Crystal; Space group; System; Functional; Remark; γ_surf [J/m^2]
Ni2PtF8(001); C2/m; t_film = 4.2 Å; LDA+U; "not the ground state; doubtful: it includes the strain energy of another functional's geometry"; 0.5